Calculated properties

LaRu<sub>2</sub>Al<sub>2</sub>B (space group P4/mmm), r2SCAN-relaxed structure / PBEsol + Boltzmann transport with a constant mean free path (remark: the same calculation in r2SCAN missed its lab check) / ordinary weak-field Hall coefficient at 295 K (negative if electron-like) (field along a) 8.52 ×10⁻¹⁰ m³/C / ordinary weak-field Hall coefficient at 295 K (negative if electron-like) (field along c) 1.41 ×10⁻¹⁰ m³/C / ordinary weak-field Hall coefficient at 295 K (negative if electron-like) (averaged over directions) 6.15 ×10⁻¹⁰ m³/C
TaRu (space group P4/mmm), r2SCAN-relaxed structure / HSE06 + Boltzmann transport with a constant mean free path (remark: the same calculation in r2SCAN missed its lab check; the lattice has imaginary phonons at 295 K in one or more functionals; the mean Hall coefficient's sign depends on the scattering that is assumed) / ordinary weak-field Hall coefficient at 295 K (negative if electron-like) (field along a) -0.392 ×10⁻¹⁰ m³/C / ordinary weak-field Hall coefficient at 295 K (negative if electron-like) (field along c) -1.27 ×10⁻¹⁰ m³/C / ordinary weak-field Hall coefficient at 295 K (negative if electron-like) (averaged over directions) -0.686 ×10⁻¹⁰ m³/C
Au5Sn (space group R32) / r2SCAN + Boltzmann transport with electron-phonon scattering (remark: this method missed its lab check on Hall coefficients for a constant mean free path) / ordinary weak-field Hall coefficient at 295 K (negative if electron-like) (field along a) -1.13 ×10⁻¹⁰ m³/C / ordinary weak-field Hall coefficient at 295 K (negative if electron-like) (field along c) 0.043 ×10⁻¹⁰ m³/C / ordinary weak-field Hall coefficient at 295 K (negative if electron-like) (averaged over directions) -0.736 ×10⁻¹⁰ m³/C / phonon-limited Hall mobility at 295 K (from the means over directions) 4.5 cm²/(V s)
SrNiSi<sub>3</sub> (space group I4mm), r2SCAN-relaxed structure / PBEsol + Boltzmann transport with a constant mean free path (remark: the same calculation in r2SCAN missed its lab check) / ordinary weak-field Hall coefficient at 295 K (negative if electron-like) (field along a) 0.790 ×10⁻¹⁰ m³/C / ordinary weak-field Hall coefficient at 295 K (negative if electron-like) (field along c) 2.60 ×10⁻¹⁰ m³/C / ordinary weak-field Hall coefficient at 295 K (negative if electron-like) (averaged over directions) 1.39 ×10⁻¹⁰ m³/C
LaRhGe<sub>2</sub> (space group Cmcm), at the r2SCAN equilibrium geometry, lattice constants ordered c < a < b / PBEsol + Boltzmann transport with a constant relaxation time (remark: the same calculation in r2SCAN missed its lab check on Hall coefficients for a constant mean free path; a component's sign depends on the scattering that is assumed; so anisotropic that a polycrystal's value can lie far from the mean) / ordinary weak-field Hall coefficient at 295 K (negative if electron-like) (field along a) 4.14 ×10⁻¹⁰ m³/C / ordinary weak-field Hall coefficient at 295 K (negative if electron-like) (field along b) -0.018 ×10⁻¹⁰ m³/C / ordinary weak-field Hall coefficient at 295 K (negative if electron-like) (field along c) 1.95 ×10⁻¹⁰ m³/C / ordinary weak-field Hall coefficient at 295 K (negative if electron-like) (averaged over directions) 2.02 ×10⁻¹⁰ m³/C
LaRh3B2 (space group P6/mmm), r2SCAN structure / HSE06 + Boltzmann transport with a constant relaxation time (remark: the same calculation in r2SCAN missed its lab check on Hall coefficients for a constant mean free path; so anisotropic that a polycrystal's value can lie far from the mean) / ordinary weak-field Hall coefficient at 295 K (negative if electron-like) (field along a) 2.86 ×10⁻¹⁰ m³/C / ordinary weak-field Hall coefficient at 295 K (negative if electron-like) (field along c) 11.4 ×10⁻¹⁰ m³/C / ordinary weak-field Hall coefficient at 295 K (negative if electron-like) (averaged over directions) 5.71 ×10⁻¹⁰ m³/C
YZnSn (space group P63/mmc), r2SCAN structure / HSE06 + Boltzmann transport with a constant mean free path (remark: the same calculation in r2SCAN missed its lab check) / ordinary weak-field Hall coefficient at 295 K (negative if electron-like) (field along a) -21.1 ×10⁻¹⁰ m³/C / ordinary weak-field Hall coefficient at 295 K (negative if electron-like) (field along c) 1.30 ×10⁻¹⁰ m³/C / ordinary weak-field Hall coefficient at 295 K (negative if electron-like) (averaged over directions) -13.6 ×10⁻¹⁰ m³/C
D019 MoRh<sub>3</sub>, r2SCAN-relaxed structure / r2SCAN + Boltzmann transport with a constant mean free path (remark: this method missed its lab check) / ordinary weak-field Hall coefficient at 295 K (negative if electron-like) (field along a) 0.359 ×10⁻¹⁰ m³/C / ordinary weak-field Hall coefficient at 295 K (negative if electron-like) (field along c) 2.13 ×10⁻¹⁰ m³/C / ordinary weak-field Hall coefficient at 295 K (negative if electron-like) (averaged over directions) 0.949 ×10⁻¹⁰ m³/C
α-Al / PBEsol + Boltzmann transport with electron-phonon scattering (remark: the same calculation in r2SCAN missed its lab check on Hall coefficients for a constant mean free path) / ordinary weak-field Hall coefficient at 295 K (negative if electron-like) -0.274 ×10⁻¹⁰ m³/C / phonon-limited Hall mobility at 295 K 12 cm²/(V s)
Sc<sub>2</sub>Rh<sub>5</sub>GaB<sub>2</sub> (space group P4/mbm), r2SCAN-relaxed structure / PBEsol + Boltzmann transport with a constant relaxation time (remark: the same calculation in r2SCAN missed its lab check on Hall coefficients for a constant mean free path; so anisotropic that a polycrystal's value can lie far from the mean) / ordinary weak-field Hall coefficient at 295 K (negative if electron-like) (field along a) 6.69 ×10⁻¹⁰ m³/C / ordinary weak-field Hall coefficient at 295 K (negative if electron-like) (field along c) 19.3 ×10⁻¹⁰ m³/C / ordinary weak-field Hall coefficient at 295 K (negative if electron-like) (averaged over directions) 10.9 ×10⁻¹⁰ m³/C
MgPt<sub>5</sub>P (space group P4/mmm), r2SCAN-relaxed structure / HSE06 + Boltzmann transport with a constant relaxation time (remark: the same calculation in r2SCAN missed its lab check on Hall coefficients for a constant mean free path) / ordinary weak-field Hall coefficient at 295 K (negative if electron-like) (field along a) 3.98 ×10⁻¹⁰ m³/C / ordinary weak-field Hall coefficient at 295 K (negative if electron-like) (field along c) 1.17 ×10⁻¹⁰ m³/C / ordinary weak-field Hall coefficient at 295 K (negative if electron-like) (averaged over directions) 3.04 ×10⁻¹⁰ m³/C
Sr2Au6Ga3 (space group R-3c), r2SCAN structure / PBEsol + Boltzmann transport with a constant mean free path (remark: the same calculation in r2SCAN missed its lab check) / ordinary weak-field Hall coefficient at 295 K (negative if electron-like) (field along a) -7.13 ×10⁻¹⁰ m³/C / ordinary weak-field Hall coefficient at 295 K (negative if electron-like) (field along c) -3.36 ×10⁻¹⁰ m³/C / ordinary weak-field Hall coefficient at 295 K (negative if electron-like) (averaged over directions) -5.88 ×10⁻¹⁰ m³/C
YPt2In (space group P63/mmc), r2SCAN structure / PBEsol + Boltzmann transport with a constant relaxation time (remark: the same calculation in r2SCAN missed its lab check on Hall coefficients for a constant mean free path; the mean Hall coefficient's sign depends on the scattering that is assumed) / ordinary weak-field Hall coefficient at 295 K (negative if electron-like) (field along a) -0.486 ×10⁻¹⁰ m³/C / ordinary weak-field Hall coefficient at 295 K (negative if electron-like) (field along c) 2.14 ×10⁻¹⁰ m³/C / ordinary weak-field Hall coefficient at 295 K (negative if electron-like) (averaged over directions) 0.390 ×10⁻¹⁰ m³/C
A15 Nb<sub>3</sub>Bi, r2SCAN-relaxed structure / r2SCAN+SOC + Boltzmann transport with a constant mean free path (remark: the same calculation in r2SCAN missed its lab check; the mean Hall coefficient's sign depends on the scattering that is assumed) / ordinary weak-field Hall coefficient at 295 K (negative if electron-like) 6.24 ×10⁻¹⁰ m³/C
TiPt<sub>8</sub> (space group I4/mmm), r2SCAN-relaxed structure / r2SCAN+SOC + Boltzmann transport with a constant relaxation time (remark: the same calculation in r2SCAN missed its lab check on Hall coefficients for a constant mean free path; the mean Hall coefficient's sign depends on the scattering that is assumed) / ordinary weak-field Hall coefficient at 295 K (negative if electron-like) (field along a) -1.36 ×10⁻¹⁰ m³/C / ordinary weak-field Hall coefficient at 295 K (negative if electron-like) (field along c) -1.90 ×10⁻¹⁰ m³/C / ordinary weak-field Hall coefficient at 295 K (negative if electron-like) (averaged over directions) -1.54 ×10⁻¹⁰ m³/C
hexagonal YPdAl (space group P-62m), r2SCAN-relaxed structure / HSE06 + Boltzmann transport with a constant relaxation time (remark: the same calculation in r2SCAN missed its lab check on Hall coefficients for a constant mean free path; may not be converged; so anisotropic that a polycrystal's value can lie far from the mean) / ordinary weak-field Hall coefficient at 295 K (negative if electron-like) (field along a) 2.17 ×10⁻¹⁰ m³/C / ordinary weak-field Hall coefficient at 295 K (negative if electron-like) (field along c) 0.484 ×10⁻¹⁰ m³/C / ordinary weak-field Hall coefficient at 295 K (negative if electron-like) (averaged over directions) 1.61 ×10⁻¹⁰ m³/C
Sc<sub>2</sub>Os<sub>5</sub>B<sub>4</sub> (space group Pbam), at the r2SCAN equilibrium geometry, lattice constants ordered c < a < b / r2SCAN + Boltzmann transport with a constant relaxation time (remark: this method missed its lab check on Hall coefficients for a constant mean free path; so anisotropic that a polycrystal's value can lie far from the mean) / ordinary weak-field Hall coefficient at 295 K (negative if electron-like) (field along a) 5.59 ×10⁻¹⁰ m³/C / ordinary weak-field Hall coefficient at 295 K (negative if electron-like) (field along b) -31.7 ×10⁻¹⁰ m³/C / ordinary weak-field Hall coefficient at 295 K (negative if electron-like) (field along c) -13.7 ×10⁻¹⁰ m³/C / ordinary weak-field Hall coefficient at 295 K (negative if electron-like) (averaged over directions) -13.2 ×10⁻¹⁰ m³/C
Y<sub>2</sub>C<sub>3</sub> (space group I-43d), r2SCAN-relaxed structure / r2SCAN + Boltzmann transport with a constant mean free path (remark: this method missed its lab check; the bands' parts of the mean Hall coefficient nearly cancel, so unequal scattering could change even its sign) / ordinary weak-field Hall coefficient at 295 K (negative if electron-like) 12.1 ×10⁻¹⁰ m³/C
Mg2Ni3P (space group R-3m), r2SCAN structure / r2SCAN + Boltzmann transport with a constant relaxation time (remark: this method missed its lab check on Hall coefficients for a constant mean free path; so anisotropic that a polycrystal's value can lie far from the mean) / ordinary weak-field Hall coefficient at 295 K (negative if electron-like) (field along a) -1.72 ×10⁻¹⁰ m³/C / ordinary weak-field Hall coefficient at 295 K (negative if electron-like) (field along c) -4.92 ×10⁻¹⁰ m³/C / ordinary weak-field Hall coefficient at 295 K (negative if electron-like) (averaged over directions) -2.79 ×10⁻¹⁰ m³/C
LaNi (space group Cmcm), geometry optimized at the r²SCAN level, axis convention a < c < b / r2SCAN+SOC + Boltzmann transport with a constant mean free path (remark: the same calculation in r2SCAN missed its lab check; so anisotropic that a polycrystal's value can lie far from the mean) / ordinary weak-field Hall coefficient at 295 K (negative if electron-like) (field along a) -2.84 ×10⁻¹⁰ m³/C / ordinary weak-field Hall coefficient at 295 K (negative if electron-like) (field along b) -0.169 ×10⁻¹⁰ m³/C / ordinary weak-field Hall coefficient at 295 K (negative if electron-like) (field along c) -0.176 ×10⁻¹⁰ m³/C / ordinary weak-field Hall coefficient at 295 K (negative if electron-like) (averaged over directions) -1.06 ×10⁻¹⁰ m³/C
Nb<sub>4</sub>NiSi (space group P4/mcc), r2SCAN-relaxed structure / HSE06 + Boltzmann transport with a constant mean free path (remark: the same calculation in r2SCAN missed its lab check; so anisotropic that a polycrystal's value can lie far from the mean) / ordinary weak-field Hall coefficient at 295 K (negative if electron-like) (field along a) 3.89 ×10⁻¹⁰ m³/C / ordinary weak-field Hall coefficient at 295 K (negative if electron-like) (field along c) 4.20 ×10⁻¹⁰ m³/C / ordinary weak-field Hall coefficient at 295 K (negative if electron-like) (averaged over directions) 3.99 ×10⁻¹⁰ m³/C
LaPt<sub>2</sub>B (space group P6<sub>2</sub>22), r2SCAN-relaxed structure / HSE06 + Boltzmann transport with a constant relaxation time (remark: the same calculation in r2SCAN missed its lab check on Hall coefficients for a constant mean free path; a component's sign depends on the scattering that is assumed) / ordinary weak-field Hall coefficient at 295 K (negative if electron-like) (field along a) -8.77 ×10⁻¹⁰ m³/C / ordinary weak-field Hall coefficient at 295 K (negative if electron-like) (field along c) -29.8 ×10⁻¹⁰ m³/C / ordinary weak-field Hall coefficient at 295 K (negative if electron-like) (averaged over directions) -15.8 ×10⁻¹⁰ m³/C
HfRuGe (space group P-62m), r2SCAN-relaxed structure / PBEsol + Boltzmann transport with a constant relaxation time (remark: the same calculation in r2SCAN missed its lab check on Hall coefficients for a constant mean free path; a component's sign depends on the scattering that is assumed; so anisotropic that a polycrystal's value can lie far from the mean) / ordinary weak-field Hall coefficient at 295 K (negative if electron-like) (field along a) 0.377 ×10⁻¹⁰ m³/C / ordinary weak-field Hall coefficient at 295 K (negative if electron-like) (field along c) -15.0 ×10⁻¹⁰ m³/C / ordinary weak-field Hall coefficient at 295 K (negative if electron-like) (averaged over directions) -4.75 ×10⁻¹⁰ m³/C
HfIr3 (space group Pm-3m), r2SCAN structure / PBEsol + Boltzmann transport with a constant relaxation time (remark: the same calculation in r2SCAN missed its lab check on Hall coefficients for a constant mean free path) / ordinary weak-field Hall coefficient at 295 K (negative if electron-like) 2.09 ×10⁻¹⁰ m³/C
beta1-NiZn, r2SCAN-relaxed structure / r2SCAN + Boltzmann transport with a constant mean free path (remark: this method missed its lab check; the bands' parts of the mean Hall coefficient nearly cancel, so unequal scattering could change even its sign; so anisotropic that a polycrystal's value can lie far from the mean) / ordinary weak-field Hall coefficient at 295 K (negative if electron-like) (field along a) -0.283 ×10⁻¹⁰ m³/C / ordinary weak-field Hall coefficient at 295 K (negative if electron-like) (field along c) 1.09 ×10⁻¹⁰ m³/C / ordinary weak-field Hall coefficient at 295 K (negative if electron-like) (averaged over directions) 0.175 ×10⁻¹⁰ m³/C
Zr<sub>5</sub>Sb<sub>3</sub>P (space group P6<sub>3</sub>/mcm), r2SCAN-relaxed structure / HSE06 + Boltzmann transport with a constant mean free path (remark: the same calculation in r2SCAN missed its lab check) / ordinary weak-field Hall coefficient at 295 K (negative if electron-like) (field along a) -1.75 ×10⁻¹⁰ m³/C / ordinary weak-field Hall coefficient at 295 K (negative if electron-like) (field along c) -9.87 ×10⁻¹⁰ m³/C / ordinary weak-field Hall coefficient at 295 K (negative if electron-like) (averaged over directions) -4.46 ×10⁻¹⁰ m³/C
La3Cu4P4O2 (space group I4/mmm), r2SCAN structure / PBEsol + Boltzmann transport with a constant mean free path (remark: the same calculation in r2SCAN missed its lab check; a component's sign depends on the scattering that is assumed; may not be converged; so anisotropic that a polycrystal's value can lie far from the mean) / ordinary weak-field Hall coefficient at 295 K (negative if electron-like) (field along a) 13.2 ×10⁻¹⁰ m³/C / ordinary weak-field Hall coefficient at 295 K (negative if electron-like) (field along c) 3.00 ×10⁻¹⁰ m³/C / ordinary weak-field Hall coefficient at 295 K (negative if electron-like) (averaged over directions) 9.78 ×10⁻¹⁰ m³/C
Ca<sub>4</sub>In<sub>2</sub>N (space group I4<sub>1</sub>/amd), r2SCAN-relaxed structure / r2SCAN+SOC + Boltzmann transport with a constant relaxation time (remark: the same calculation in r2SCAN missed its lab check on Hall coefficients for a constant mean free path; so anisotropic that a polycrystal's value can lie far from the mean) / ordinary weak-field Hall coefficient at 295 K (negative if electron-like) (field along a) 12.1 ×10⁻¹⁰ m³/C / ordinary weak-field Hall coefficient at 295 K (negative if electron-like) (field along c) 3.31 ×10⁻¹⁰ m³/C / ordinary weak-field Hall coefficient at 295 K (negative if electron-like) (averaged over directions) 9.17 ×10⁻¹⁰ m³/C
tetragonal BaNi2As2 (space group I4/mmm), r2SCAN structure / PBEsol + Boltzmann transport with a constant mean free path (remark: the same calculation in r2SCAN missed its lab check; a component's sign depends on the scattering that is assumed; so anisotropic that a polycrystal's value can lie far from the mean) / ordinary weak-field Hall coefficient at 295 K (negative if electron-like) (field along a) -0.916 ×10⁻¹⁰ m³/C / ordinary weak-field Hall coefficient at 295 K (negative if electron-like) (field along c) 0.574 ×10⁻¹⁰ m³/C / ordinary weak-field Hall coefficient at 295 K (negative if electron-like) (averaged over directions) -0.419 ×10⁻¹⁰ m³/C
mitrofanovite Pt3Te4 (space group R-3m), r2SCAN structure / HSE06 + Boltzmann transport with a constant relaxation time (remark: the same calculation in r2SCAN missed its lab check on Hall coefficients for a constant mean free path; without dispersion, so weakly bound layers or chains may lie too far apart; so anisotropic that a polycrystal's value can lie far from the mean) / ordinary weak-field Hall coefficient at 295 K (negative if electron-like) (field along a) 4.20 ×10⁻¹⁰ m³/C / ordinary weak-field Hall coefficient at 295 K (negative if electron-like) (field along c) 4.88 ×10⁻¹⁰ m³/C / ordinary weak-field Hall coefficient at 295 K (negative if electron-like) (averaged over directions) 4.42 ×10⁻¹⁰ m³/C
LiPt<sub>3</sub>B (space group P-62m), r2SCAN-relaxed structure / PBEsol + Boltzmann transport with a constant relaxation time (remark: the same calculation in r2SCAN missed its lab check on Hall coefficients for a constant mean free path; so anisotropic that a polycrystal's value can lie far from the mean) / ordinary weak-field Hall coefficient at 295 K (negative if electron-like) (field along a) 1.48 ×10⁻¹⁰ m³/C / ordinary weak-field Hall coefficient at 295 K (negative if electron-like) (field along c) -1.93 ×10⁻¹⁰ m³/C / ordinary weak-field Hall coefficient at 295 K (negative if electron-like) (averaged over directions) 0.339 ×10⁻¹⁰ m³/C
orthorhombic RuB<sub>2</sub>, geometry optimized at the r²SCAN level, axis convention a < c < b / LAK + Boltzmann transport with a constant relaxation time (remark: the same calculation in r2SCAN missed its lab check on Hall coefficients for a constant mean free path; a component's sign depends on the scattering that is assumed) / ordinary weak-field Hall coefficient at 295 K (negative if electron-like) (field along a) 0.296 ×10⁻¹⁰ m³/C / ordinary weak-field Hall coefficient at 295 K (negative if electron-like) (field along b) 2.76 ×10⁻¹⁰ m³/C / ordinary weak-field Hall coefficient at 295 K (negative if electron-like) (field along c) 6.43 ×10⁻¹⁰ m³/C / ordinary weak-field Hall coefficient at 295 K (negative if electron-like) (averaged over directions) 3.16 ×10⁻¹⁰ m³/C